At the r2SCAN+rVV10 level, alpha-VSO5 (non-spin-polarized) (remark: doubtful: it includes the strain energy of another functional's geometry) shows a ΔE with respect to the FM-initialized state of 683.2 meV per V atom.